With DFT (PBE), we obtain for ordered Sc$_{0.75}$In$_{0.25}$N [No. 166] (uniaxial strain ε = -1.5% along [1$\bar{1}$00]) a volume per atom of 11.7 Å3/atom.